Computed values

Task: estimate the DFT (r2SCAN) result for P substitution for Si at the (114)[1$\bar{1}$0] symmetric tilt GB in C11b-type WSi$_{2}$ (Si substitutional site, 1.9 Å off the boundary plane, 1 solute/0.82 nm²) (remark: not checked against measurements).
Answer: segregation energy E$_{seg}$ (zero: solute substituting in bulk WSi$_{2}$, negative: bound) -0.54 eV